HSE predicts that alpha-SnWO4 has a theoretical E_g^dir of 2.15 eV, a theoretical E_g^SOC of 2.05 eV and a theoretical smallest same-k valence-to-conduction gap with SOC of 2.06 eV. In experiments on it, the band gap is 1.7 eV (α, approximate). In experiments on SnWO4 (β, P213), the band gap is 2.7 eV (approximate).

r²SCAN predicts that ErCo3B2 (P6/mmm) has a reflectance at 450 nm of 47 %, a reflectance at 550 nm of 50 %, a reflectance at 633 nm of 56 % and a reflectance at 650 nm of 57 %.

r²SCAN gives Ni6Ga2H (Fm-3m) a volume of 10.0 Å^3/atom.

r²SCAN+rVV10 predicts that Cs2CuCdBr6 (I4/mmm) has a volume of 31.4 Å^3/atom.

r²SCAN predicts that V2WFe (Pmma) has an average Bader volume of V of 10.4 Å3, an average Bader volume of W of 18.6 Å3 and an average Bader volume of Fe of 14.6 Å3.

r²SCAN gives PrCo(CN)6 (P6_3/mmc) a CBM effective mass of 1.60 mₑ.

r²SCAN+U shifted to the HSE06 gap gives RbCdVF6 (Imma) a direct absorption edge (α = 1 μm⁻¹) of 4.65 eV, a theoretical E_onset − E_g of 1.03 eV, a direct absorption edge (α = 10 μm⁻¹) of 7.35 eV, a direct contribution to the absorption coefficient at 589 nm of 0.00 per μm and an ideal PCE at 0.5 μm absorber thickness (direct transitions only) of 0.0 %.

HSE predicts that Na2TlHgCl6 (R3) has a theoretical E_g^dir of 0.77 eV.